formula & space group & theory & ΔE_f [eV/atom] \\
\hline
monoclinic AlMo4Ti & #12 & r²SCAN & -0.15 \\
AgVI3 & R-3 & r2SCAN+U+rVV10 & -0.55 \\
Y4GeSb2Se & P2/m & r2SCAN+rVV10 & -1.50 \\
rhombohedral Au6SrGe3 & #146 & r²SCAN & -0.19 \\
tetragonal Ni6FeGe & #123 & r²SCAN & -0.17 \\
monoclinic Pt3CdNa4O8 & #12 & r²SCAN & -1.18 \\
triclinic WCu2O4 & #2 & r²SCAN & -1.49 \\
tetragonal InRh4Sr2Ge3 & #115 & r²SCAN & -0.72 \\
tetragonal Zn2Pt2Mg & #127 & r²SCAN & -0.65 \\
CuC4N2H4Cl2 & C2/m & r2SCAN+rVV10 & -0.21 \\
Y3In3TiTe8 & R-3m & r2SCAN+rVV10 & -1.05 \\
orthorhombic PdIr5V2 & #38 & r²SCAN & -0.45 \\